First-principles data

Compound  Symmetry  System  Theory  Remark  Result
O6PbSrTi2  P4/mmm  ordered, space group P4/mmm, 33% unlike pairs  PBE+U  doubtful: it includes the strain energy of another functional's geometry  relative energy E_rel (reference: I-42m ordering) 1.184 meV atom⁻¹
HfO8Si2Ti  Pmmm  -  GGA-PBEsol  -  harmonic average of the effective mass of holes over crystal directions 1.992 mₑ